Simulation summary

Task: estimate the PBEsol result for MgRh2Si [P4/mmm, #123].
Answer: density of states within about 0.4 eV of the Fermi energy 0.343 states/eV per atom

Q: What does HSE12s give for neutral Rh on the Co site in RhCoAl2 [Fm-3m, #225] (cell size N_atoms = 32) (remark: doubtful)?
A: The density of states within about 0.4 eV of the Fermi energy is 0.235 states/eV per atom.